When Ca2 Ga1 O6 Pt1 [R-3] (at p = 12 GPa) is calculated with hybrid DFT (HSE06) (remark: without LO-TO splitting), the highest phonon wavenumber at q = 0 (without LO–TO splitting) is 833 cm-1. When Ga2 In2 Se3 Te1 [R3m] is calculated with HSE06+D3(BJ), the calculated band gap is 1.1 eV.